* amorphous InGaZnO4 with 6.9 OH per nm², surface Zn atom (bonded to 3 O, and to Cl of the adsorbate; 0.6 Å below the adsorbate-free surface's top heavy atom) beside intact adsorbed ZnCl2, coverage 0.86 per nm²: HSE06 ΔSCF on r2SCAN+rVV10 geometries (remark: its lab check passed, but had no case like this; one small patch, and a learned potential made the glass; the surface is metastable, as it has a lower form; its calibration, in a metal, may not carry over; a bond of the surface opens) core-level Zn 2p3/2 binding energy (from the vacuum level of the adsorbate-free surface, calibrated to one measured line) 1026.68 eV